Within HSE06, WMoIrRu (Pmmm) (remark: doubtful: it includes the strain energy of another functional's geometry) is found to have a formation energy of -0.14 eV per atom.
Na2LaScSeS3 (Pm, monoclinic) (+2% biaxial strain parallel to (010), zero out-of-plane strain) was studied in vdW-DF3-opt2, where its energy relative to the unstrained cell equals 5.792 meV/atom and its mean in-plane stress, positive in tension equals 1.964 GPa.
Within r2SCAN, NaNdSe2 (R-3m, rhombohedral) is found to have a largest spin moment on one atom of 2.753 μB.
Within PET-OMat-S (machine-learned potential), GaAlAsSb (R3m) is found to have a lowest optical phonon at the zone centre (negative if imaginary) of 38.82 cm⁻¹.
Within optB86b-vdW, Ag3TiAl4 (P4/mmm, tetragonal) (fixed Ag3CoAl4 cell) is found to have a density of states within about 0.2 eV of the Fermi level of 0.310 states/eV per atom.
MnCu2Sb (Fm-3m, cubic) was studied in HSE06, where its lowest optical phonon at the zone centre (negative if imaginary) equals 93.49 cm⁻¹.
Hg3Se2Te (C2) was studied in PBE0-1/3+SOC, where its theoretical smallest direct gap equals 1.854 eV.
WRu (Pmma, orthorhombic) was studied in PET-OMat-S (machine-learned potential), where its lowest optical phonon at the zone centre (negative if imaginary) equals 48.07 cm⁻¹.
La4AgAl (P4/mmm) was studied in PET-OMat-S (machine-learned potential), where its volume equals 30.8 Å³ per atom.
Within PBEsol, CaSb2SnO6 (R3) (remark: doubtful) is found to have a mean electron effective mass of 0.88 electron masses.
Within PET-OMat-S (machine-learned potential), PtSi4C4Sn (P3m1) is found to have an elastic constant C44 of 29.75 GPa and a Poisson's ratio (Hill average) of 0.320.
Pd7Sb (Fm-3m, cubic) was studied in PBEsol (remark: without LO-TO splitting), where its highest zone-center phonon frequency equals 227 cm⁻¹.
Within rVV10, InGaBi2S2 (Cm) is found to have a bulk modulus of 22 GPa.
Mo2B3 (Imm2, orthorhombic) was studied in PET-OMat-S (machine-learned potential), where its volume equals 9.7 Å³ per atom.
Sc4HfTiIr6 (C2/m, monoclinic) was studied in PET-OMAD-S (machine-learned potential), where its shear modulus (Hill average) equals 51.87 GPa, its Young's modulus (Hill average) equals 141.9 GPa, its highest zone-centre vibration of the computed cell equals 283.9 cm⁻¹, its Poisson's ratio (Hill average) equals 0.367, its longitudinal speed of sound in a polycrystal equals 4.302 km/s and its transverse speed of sound in a polycrystal equals 1.970 km/s.
Within LDA, CsGaPH (P3m1) is found to have a hole mass (harmonic mean over directions) of 0.456 m_e.